Computed values

the reaction NH3* → NH2* + H* on Ru(0001) precovered with 1.3 dmbd per nm² (1.59 nm² cell, dmbd: 2,3-dimethylbutadiene) was studied in harmonic transition-state theory on r²SCAN+rVV10//rev-vdW-DF2 (remark: the same calculation in rev-vdW-DF2 missed its lab check on clean surfaces' barriers), where its lg(k_fwd/s⁻¹) at 200 °C equals 2.1, its lg(k_fwd/s⁻¹) at 300 °C equals 4.0, its lg(k_fwd/s⁻¹) at 400 °C equals 5.3 and its log10 of the site-normalized backward rate constant in s⁻¹ at unit coverages, 300 °C equals 1.5.

CH2CH(ads) → CH2C(ads) + H(ads) on Si-terminated TaSi2(10-12) was studied in harmonic transition-state theory on optB88-vdW//rev-vdW-DF2 (remark: the same calculation in rev-vdW-DF2 missed its lab check on barriers), where its lg(k_fwd/s⁻¹) at 200 °C equals 5.7, its lg(k_fwd/s⁻¹) at 300 °C equals 7.0, its lg(k_fwd/s⁻¹) at 400 °C equals 8.0 and its log10 of the site-normalized backward rate constant in s⁻¹ at unit coverages, 300 °C equals 5.1.

Within harmonic transition-state theory on optB88-vdW//rev-vdW-DF2, RuH* + H* → Ru* + H2* on the aluminum-terminated (100) surface of RuAl (remark: the same calculation in rev-vdW-DF2 missed its lab check on barriers; the saddle is only one stage's, and another may be higher; DFT didn't follow the whole path) is found to have a log10 of the forward rate coefficient in s⁻¹ per surface site at 200 °C, for unit coverages of the reactants of 9.2, a log10 of the forward rate coefficient in s⁻¹ per surface site at 300 °C, for unit coverages of the reactants of 10.5 and a log10 of the forward rate coefficient in s⁻¹ per surface site at 400 °C, for unit coverages of the reactants of 11.4.

Within harmonic transition-state theory on r²SCAN+rVV10//rev-vdW-DF2, the reaction CH2OH* → CH2* + OH* on Si/Ti-terminated C54-TiSi2(131) (axes a < b < c) (remark: the same calculation in rev-vdW-DF2 missed its lab check on barriers) is found to have a lg(k_fwd/s⁻¹) at 200 °C of 8.4, a lg(k_fwd/s⁻¹) at 300 °C of 9.2, a lg(k_fwd/s⁻¹) at 400 °C of 9.8 and a log10 of the site-normalized backward rate constant in s⁻¹ at unit coverages, 300 °C of -7.2.

Within harmonic transition-state theory on optB88-vdW//rev-vdW-DF2, the reaction Al(N(CH3)2)2(EtCp)* → Al(N(CH3)2)2* + (EtCp)* on Al/Ni-terminated NiAl(110) (remark: the same calculation in rev-vdW-DF2 missed its lab check on barriers; an earlier saddle may be higher) is found to have a lg(k_fwd/s⁻¹) at 200 °C of 5.9, a lg(k_fwd/s⁻¹) at 300 °C of 7.3, a lg(k_fwd/s⁻¹) at 400 °C of 8.4, a log10 of the site-normalized backward rate constant in s⁻¹ at unit coverages, 300 °C of 8.4 and a log10 of the reaction probability per incident gas molecule at 300 °C of 0.0.

the H-transfer step from adsorbed CH2CH(CH2)O to the Mo(321) surface, CH2CH(CH2)O* → CH2CH(CH)O* + H* was studied in harmonic transition-state theory on RPBE//rev-vdW-DF2, where its lg(k_fwd/s⁻¹) at 200 °C equals 1.7, its lg(k_fwd/s⁻¹) at 300 °C equals 3.6, its lg(k_fwd/s⁻¹) at 400 °C equals 5.0 and its log10 of the site-normalized backward rate constant in s⁻¹ at unit coverages, 300 °C equals 3.9.

Within harmonic transition-state theory on optB88-vdW//rev-vdW-DF2, the reaction TiCpCl* → Ti(Cp)* + Cl* on Si-terminated TiSi(210) (axes b < c < a) (remark: the same calculation in rev-vdW-DF2 missed its lab check on barriers) is found to have a lg(k_fwd/s⁻¹) at 200 °C of 3.8, a lg(k_fwd/s⁻¹) at 300 °C of 5.6, a lg(k_fwd/s⁻¹) at 400 °C of 6.8 and a log10 of the site-normalized backward rate constant in s⁻¹ at unit coverages, 300 °C of 13.1.

Within harmonic transition-state theory on RPBE//rev-vdW-DF2, the reaction Rh(C2H4)2(Cp)* → Rh(cyclo[CCHCHCHCH])(C2H4)2* + H* on Rh(111) (remark: the reactant is unbound in this method, so this means little) is found to have a lg(k_fwd/s⁻¹) at 200 °C of 8.0, a lg(k_fwd/s⁻¹) at 300 °C of 8.9 and a lg(k_fwd/s⁻¹) at 400 °C of 9.5.